Calculated properties

Nb2Hf2C3 (C2/m), (31-1) surface by RPBE (remark: on (31−1), next to Hf and Nb) → ΔE‡(CO* dissociation, RPBE) 0.56 eV, RPBE transition-state energy for CO dissociation -1.285 eV